Simulation summary

LaOCl/GaTe van der Waals heterostructure by HSE06 with r2SCAN's spin-orbit shift -> calculated E_g(GaTe) 2.11 eV, calculated E_g(LaOCl) 5.90 eV
cubic PbS(100)/α-SrBr2(001) junction by r2SCAN+rVV10 with HSE06 band edges -> hole barrier from PbS into SrBr2 2.57 eV, electron barrier from SrBr2 into PbS -2.49 eV
film of a-Nb0.6Si0.4O2.3 on GaN by r2SCAN (remark: a learned potential made the glass) -> insulator density 3.01 g/cm^3, high-frequency dielectric constant of the insulator 3.03
trigonal CaO2H2(0001)/rhombohedral Sb2Te3(0001) by r2SCAN+rVV10 -> work of separation 0.208 J m-2, minimum distance across the interface d_min 2.57 Å, dipole-induced potential shift at the interface -0.183 eV
trigonal La2O3(01-11)/trigonal Ge2Sb2Te5(0001) junction by r2SCAN+rVV10 with HSE06 band edges -> hole barrier from La2O3 into Ge2Sb2Te5 -1.58 eV, electron barrier from Ge2Sb2Te5 into La2O3 3.36 eV
Zn0.5625Cd0.4375Se0.75Te0.25/ZnCdTe (56.25% Zn) heterojunction grown on GaSb(001) by HSE06 + SOC -> electron barrier from Zn0.5625Cd0.4375Se0.75Te0.25 into Zn0.5625Cd0.4375Te 0.654 eV, hole barrier from Zn0.5625Cd0.4375Se0.75Te0.25 into Zn0.5625Cd0.4375Te -0.488 eV, calculated E_g(Zn0.5625Cd0.4375Se0.75Te0.25) 1.42 eV, calculated E_g(Zn0.5625Cd0.4375Te) 1.58 eV
Bi2Te3/TiNBr van der Waals heterostructure by r2SCAN+rVV10 with HSE06 band edges (remark: unreliable, as it has next to no gap) -> electron barrier from TiNBr into Bi2Te3 0.223 eV
cubic ZnAl2O4(100)/cubic Si(100), lattice match 2 by r2SCAN+rVV10 -> work of separation 2.53 J m-2, minimum distance across the interface d_min 1.69 Å, dipole-induced potential shift at the interface 0.872 eV
InSe(0001) [P-6m2]/monoclinic SrAl4O7(110) junction, lattice match 2 by r2SCAN+rVV10 with HSE06 band edges -> hole barrier from InSe into SrAl4O7 0.904 eV, electron barrier from SrAl4O7 into InSe -3.59 eV
zinc-blende BeTe(110)/orthorhombic LaGaO3(100) by r2SCAN+rVV10 -> work of separation 1.71 J m-2, minimum distance across the interface d_min 1.57 Å, dipole-induced potential shift at the interface 1.97 eV
Ge/SiGe (50% Ge) heterojunction grown on Ge(110) by HSE06 + SOC -> electron barrier from Ge into Si0.5Ge0.5 -0.137 eV, hole barrier from Ge into Si0.5Ge0.5 0.314 eV, calculated E_g(Ge) 0.716 eV, calculated E_g(Si0.5Ge0.5) 0.893 eV
Zr5GaSn3 (space group P6_3/mcm) by r2SCAN -> volumetric mass density 7.59 g/cm^3, energy relative to the most stable decomposition products -62 meV/atom, atomization energy per atom 5.29 eV per atom, N(E_F) 0.62 per eV per atom
orthorhombic BaPd(010)/tetragonal AlInP2(100) [zincblende (110)] by r2SCAN+rVV10 with HSE06 band edges (remark: this method failed a lab check: a barrier's change between two metals on one substrate) -> n-SBH 1.00 eV, p-SBH 1.19 eV
Fm-3m LiF(100) on I-42m Cu2CdSnTe4(001) by r2SCAN+rVV10 with HSE06 band edges -> hole barrier from LiF into Cu2CdSnTe4 -4.93 eV, electron barrier from Cu2CdSnTe4 into LiF 6.40 eV
rock-salt TbN(100)/rock-salt KF(100) by r2SCAN+rVV10 -> work of separation 0.348 J m-2, minimum distance across the interface d_min 2.50 Å, dipole-induced potential shift at the interface 1.87 eV
P41212 SiO2(001) on P21 HfZrO4(001) [ferroelectric hafnia (100)] by r2SCAN+rVV10 -> work of separation 3.19 J m-2, minimum distance across the interface d_min 1.64 Å, dipole-induced potential shift at the interface 1.36 eV